Calculated properties

BNi₂Pd (space group Cmcm), (001) slab, 10.0 Å thick by optB88-vdW (remark: doubtful: it includes the strain energy of another functional's geometry) => γ_surf 2.28 J/m^2